According to r2SCAN, Hg substituting for Au in Au3In4 (space group I-43d) (1 in 12) has a lattice constant a of 8.512 Å, a mean distance from the doped site to its 8 nearest neighbours of 3.069 Å and a change in volume per atom of 1.593 %.

At the r2SCAN level, Na₃HgF₆ (space group R3) shows a lattice constant a of 5.731 Å and a lattice constant c of 15.04 Å.

According to PBEsol, Ti substituting for Sb (TiSb) in Cs₂SbSnH (space group P1̄) (1 in every 6 substituted) has a lattice constant a of 4.635 Å, a lattice constant b of 7.303 Å, a lattice constant c of 11.41 Å, a mean distance from the doped site to its 2 nearest neighbours of 2.759 Å and a change in volume per atom of 1.338 %.

In the lab, MgS (F-43m) shows a = 5.62 Å (zincblende). In the lab, MgS (NaCl type, Fm-3m) shows a density of 2.66 g/cm³. According to HSE06, zinc-blende magnesium monosulfide has a lattice constant a of 5.663 Å, a density of 2.062 g/cm³, a mean distance to the nearest neighbour of 2.452 Å and a mean distance from Mg to its 4 nearest neighbours of 2.452 Å.

According to r2SCAN, Si substituting for C (SiC) (next to 4 Ta and 2 W) in Ta₅WC₆ (space group C2/m) (1 in every 18 substituted) has a lattice constant a of 10.53 Å, a lattice constant b of 3.180 Å, a lattice constant c of 9.006 Å, a mean distance from the doped site to its 6 nearest neighbours of 2.442 Å and a change in volume per atom of 3.243 %.

At the PBEsol level, a film with its surfaces parallel to the (110) planes of YScPd₂ (thickness t ≈ 7 Å) shows a lattice constant a of 4.708 Å, a lattice constant b of 6.867 Å, a mean distance to the nearest neighbour of 2.776 Å and a height between the outermost atoms of 4.980 Å.

At the r2SCAN level, Ru substituting for In (RuIn) in wurtzite indium monophosphide (1 in every 24 substituted) shows a lattice constant a of 4.144 Å, a lattice constant c of 6.839 Å, a mean distance from the doped site to its 4 nearest neighbours of 2.285 Å and a change in volume per atom of -1.257 %.

According to r2SCAN, Cs₂Sr₂AsBi (space group P4mm) has a lattice constant a of 5.623 Å and a lattice constant c of 8.715 Å.

According to r2SCAN, Ni5O8 (space group C2/m) (remark: not the ground state) has a lattice constant a of 9.164 Å, a lattice constant b of 5.578 Å, a lattice constant c of 4.770 Å, a density of 5.772 g/cm³, a mean distance to the nearest neighbour of 1.854 Å and a β of the conventional cell of 95.90 °.

According to r2SCAN, Ge substituting for P (GeP) (6-fold site) in RbKAuP (space group Amm2) (1 in every 8 substituted) has a lattice constant a of 6.387 Å, a lattice constant b of 10.06 Å, a lattice constant c of 7.518 Å, a mean distance from the doped site to its 2 nearest neighbours of 2.485 Å and a change in volume per atom of 1.395 %.

At the r2SCAN level, Hf₂W₂C₃Si (space group P6₃/mmc) shows a lattice constant a of 3.169 Å and a lattice constant c of 23.39 Å.

At the r2SCAN level, SrMg₉Ag₂ (space group P6/mmm) shows a lattice constant a of 9.659 Å and a lattice constant c of 3.512 Å.